Computed values

With HSE06+SOC, we obtain for CB electrons in kesterite-type Cu2ZnSiSe4 a (S²σ/τ)_max at T = 300 K subject to abs(S) ≥ 100 μV/K of 1.5 ×10¹⁰ W/(m K² s) and a (S²σ/τ)_max at T = 600 K subject to abs(S) ≥ 100 μV/K of 4.4 ×10¹⁰ W/(m K² s).
Calculations on ZnAl2Se4 (I-4) (at 600 kelvin) with r2SCAN yield a phonon frequency at 50% of cumulative κ_lat (grain size 100 nm) of 52 cm⁻¹ and a phonon frequency at 90% of cumulative κ_lat (grain size 100 nm) of 104 cm⁻¹.